{"formula": "CuAl2-type Ta2Ni", "sg": "I4/mcm", "xc": "r²SCAN", "mean density of states in a window of roughly ±0.4 eV centred on E_F [states/eV per atom]": 0.849}
{"formula": "monoclinic CaLaCuSe3", "sg": "#11", "xc": "SG4", "remark": "doubtful: it includes the strain energy of another functional's geometry", "heat of formation [eV atom⁻¹]": -1.48}
{"formula": "GdInAl2", "sg": "P4/mmm", "xc": "PET-OMat-S (machine-learned potential)", "heat of formation [eV atom⁻¹]": -0.39}
{"formula": "rhombohedral RbBrCl2", "sg": "#166", "xc": "RPA@r2SCAN", "heat of formation [eV atom⁻¹]": -1.22, "lab value": "RbBrCl2 (phase not stated): formation enthalpy -116.2 kcal/mol (298 K)"}
{"formula": "NiAs-type aluminum arsenide", "sg": "#194", "xc": "RPA@r2SCAN", "heat of formation [eV atom⁻¹]": -0.36, "lab value": "AlAs (F-43m): formation enthalpy -27.8 kcal/mol (298 K)"}
{"formula": "rhombohedral NaLiTa2O6", "sg": "#146", "case": "1/1 superlattice", "xc": "r²SCAN", "direction-averaged hole mass m_h (harmonic mean) [m_e]": 2.540}
{"formula": "orthorhombic TaTiSi4", "sg": "#22", "case": "1/1 superlattice", "xc": "r²SCAN", "V/N [Å³/atom]": 14.2}
{"formula": "orthorhombic MoPt2Co", "sg": "#63", "xc": "optB88-vdW", "mean density of states in a window of roughly ±0.4 eV centred on E_F [states/eV per atom]": 1.053, "spin polarization ratio near the Fermi energy [%]": -14.60, "maximum site-projected spin moment [Bohr magnetons]": 0.613}